First-principles data

r2SCAN run on Ba1 Ga1 Pt1 (P-6m2, No. 187) finished: cell volume per atom = 26.7 A^3/atom
r²SCAN+D3(BJ) run on Cu1 Rh1 Te4 (P2/m, No. 10), uniaxial strain ε = -0.8% along [100] finished: cell volume per atom = 24.6 A^3/atom